We ran py-sc-fermi, on r2SCAN's energies with HSE06's band edges on Bi2Sn2O7 (space group Cc) (put: donor, on: anion, density: saturated, kelvin: 300, level: hse06-edges) (remark: or less) and found that its log₁₀(ne/cm⁻³) at 300 K is 3.7.